When Sr₂ZnF₂ [I4/mmm] is calculated with r2SCAN, the largest atomic magnetic moment is 0.17 μ_B, the magnetization is 0.00 T, the absolute DOS spin polarization at EF is 0.00 % and the lowest energy among non-FM spin configurations, referenced to FM is -24 meV per magnetic atom.
We ran r²SCAN+U on nickel(II) dichromate [P2₁/c] and found that its largest atomic magnetic moment is 1.67 μ_B, its magnetization is 0.00 T and its lowest energy among non-FM spin configurations, referenced to FM is -1 meV per magnetic atom.
When BaLaVMoO6 [F-43m] is calculated with r2SCAN, the largest atomic magnetic moment is 1.30 μ_B, the magnetization is 0.00 T and the absolute DOS spin polarization at EF is 0.00 %.
When BaNi₂F₆ [P4/m] is calculated with r²SCAN+U, the largest atomic magnetic moment is 1.74 μ_B, the magnetization is 0.00 T and the lowest energy among non-FM spin configurations, referenced to FM is -47 meV per magnetic atom.
We ran r²SCAN+U on Ba₇Ca₂Mn₅O₂₀ [Amm2] (remark: the magnetic order is undecided) and found that its largest atomic magnetic moment is 2.54 μ_B, its magnetization is 0.00 T and its lowest energy among non-FM spin configurations, referenced to FM is -16 meV per magnetic atom.
We ran r²SCAN+U on LiSnMoF₆ [P3̄1c] (remark: the magnetic order is undecided) and found that its largest atomic magnetic moment is 1.76 μ_B, its magnetization is 0.27 T and its lowest energy among non-FM spin configurations, referenced to FM is 0.0 meV per magnetic atom.
When Nb₂PdTe₆ [P3̄1m] is calculated with r²SCAN+rVV10 (remark: the magnetic order is undecided), the largest atomic magnetic moment is 0.49 μ_B, the magnetization is 0.06 T, the absolute DOS spin polarization at EF is 32 % and the lowest energy among non-FM spin configurations, referenced to FM is 0.5 meV per magnetic atom.
When Ta2VO6 [Pbcn] is calculated with r²SCAN+U, the largest atomic magnetic moment is 2.18 μ_B, the magnetization is 0.00 T and the lowest energy among non-FM spin configurations, referenced to FM is -41 meV per magnetic atom.
We ran r2SCAN on MnNi₈ [I4/mmm] and found that its largest atomic magnetic moment is 3.50 μ_B, its magnetization is 1.10 T, its absolute DOS spin polarization at EF is 61 % and its lowest energy among non-FM spin configurations, referenced to FM is 57 meV per magnetic atom.
We ran r²SCAN+U on maricite-type AgMnVO₄ and found that its largest atomic magnetic moment is 4.15 μ_B, its magnetization is 0.00 T and its lowest energy among non-FM spin configurations, referenced to FM is -5.2 meV per magnetic atom.
We ran r²SCAN+U on lithium nickel dioxide [I4̄m2] and found that its largest atomic magnetic moment is 0.96 μ_B, its magnetization is 0.00 T and its lowest energy among non-FM spin configurations, referenced to FM is -45 meV per magnetic atom.
We ran r²SCAN+U+rVV10 on MgNiGeO4 [Imma] and found that its largest atomic magnetic moment is 1.69 μ_B, its magnetization is 0.00 T and its lowest energy among non-FM spin configurations, referenced to FM is -8 meV per magnetic atom.